V2CrB2 (#127) by DFT-r2SCAN -> mean spins by Hirshfeld partitioning (Cr) 0.69 μB
La2MgCo2 (Immm) by DFT-r2SCAN -> mean spins by Hirshfeld partitioning (Co) 1.23 μB
Sc4Co2In5 (#10) by DFT-r2SCAN -> mean spins by Hirshfeld partitioning (Co) 1.12 μB
CrNiIr2 (#139) by DFT-r2SCAN -> mean spins by Hirshfeld partitioning (Cr) 2.07 μB
La4Mg3Co2 (#10) by DFT-r2SCAN -> mean spins by Hirshfeld partitioning (Co) 1.16 μB
Ti4CrSb2 (#140) by DFT-r2SCAN -> mean spins by Hirshfeld partitioning (Cr) 0.81 μB
Sc5CoGa2 (#55) by DFT-r2SCAN -> mean spins by Hirshfeld partitioning (Co) 1.19 μB
Hf2Fe (#140) by DFT-r2SCAN -> mean spins by Hirshfeld partitioning (Fe) 1.06 μB
ScCoRh2C (#123) by DFT-r2SCAN -> mean spins by Hirshfeld partitioning (Co) 0.92 μB
Ti3Mn2Co (#123) by DFT-r2SCAN -> mean spins by Hirshfeld partitioning (Mn) 1.28 μB, mean spins by Hirshfeld partitioning (Co) 0.96 μB
Sc12Co6Zn (#204) by DFT-r2SCAN -> mean spins by Hirshfeld partitioning (Co) 0.72 μB
Hf3Fe2Zn (P4/mmm) by DFT-r2SCAN -> mean spins by Hirshfeld partitioning (Fe) 1.30 μB